DFT results

AsKLi2 in #166 by PBEsol -> bulk modulus B 21 GPa
Al3GdLa2Te6 in #1 by MACE-MPA-0 (machine-learned potential) -> shear sound speed (polycrystalline) 2.133 km s⁻¹, Debye temperature from elastic constants 229.4 K
KLaTe2 in #166 by optB88-vdW -> theoretical lowest direct band-gap energy E_dir 2.085 eV
Hg3Se2Sn2Te3 in #160 by HSE06 -> electronic density of states near the Fermi level (within about 0.2 eV) 0.226 states/eV per atom
BaLaO5V2 in #123 by r2SCAN+D3(BJ)-ATM -> theoretical band-gap energy 0.00 eV
AsBa4ClSe2 in #10 by r²SCAN -> directional harmonic mean hole mass ⟨1/m_h*⟩⁻¹ 0.526 m₀
BN2Sb in #115, in the AlBN2 lattice by optB88-vdW -> electronic density of states near the Fermi level (within about 0.2 eV) 0.386 states/eV per atom, Fermi velocity averaged over the Fermi surface 3.843 10⁵ m/s
AsIrO4 in #109 by PBEsol+SOC -> net magnetization 0.01 μB per atom